{"compound": "pristine molybdenum (110) substrate", "system": "surface Mo atom (bonded to H and 10 Mo, and to C of the adsorbate; level with the adsorbate-free surface's top heavy atom; one of 2 alike) beside reacted NiCp2 (split into C10H9Ni (on Mo) and H (on Mo)), adsorption density 0.89 nm⁻²", "method": "RPBE ΔSCF on r2SCAN+rVV10 geometries", "remark": "its lab check passed, but had no case like this; other products may be lower", "core-level Mo 3d5/2 binding energy (from the Fermi level, calibrated to one measured line) [eV]": 227.70, "core-level Mo 3d5/2 binding-energy shift (relative to the substrate's own line) [eV]": -0.20}